First-principles data

Q: What does HISS give for ZrFe12 in Immm?
A: The max. atomic spin moment ms is 3.156 μB.

Task: estimate the HSE06 result for a neutral palladium-site vacancy (V_Pd) (site 3 of 3) in La2Pd4As3P in P-4m2, no. 115 (40-atom simulation cell, with respect to the elemental phases) (remark: doubtful: it includes the strain energy of another functional's geometry).
Answer: energy of formation 1.95 eV

Task: estimate the LDA result for Mg substituting for Zr in ZrS3 in P21/m (1 in 8).
Answer: total spin moment per cell 2 μB and max. atomic spin moment ms 0.428 μB

Task: estimate the HSE06 result for the (11-20) surface of SrAuP in P63/mmc (4.3 Å film).
Answer: calculated smallest valence-to-conduction band gap at the same k-point 1.412 eV